Computed values

Formula & Space group & Functional & Result \\
\hline
LaPtAl5 & P4/mmm & r²SCAN & bulk modulus 92 GPa \\
Ce7Ni3 intermetallic & P63mc & r²SCAN & absorption of a small sphere in water (400 to 700 nm) 13 μm²/μm³; absorption of a small sphere in water (700 to 1350 nm) 3.9 μm²/μm³ \\
BaAg2Te2 & P-3m1 & r²SCAN & r2SCAN gap without the coupling 1.45 eV \\
CoRh9Pt2 intermetallic & P4/mmm & r²SCAN & mean Bader basin volume (Co) 10.1 Å³; mean Bader basin volume (Rh) 13.8 Å³; mean Bader basin volume (Pt) 15.7 Å³ \\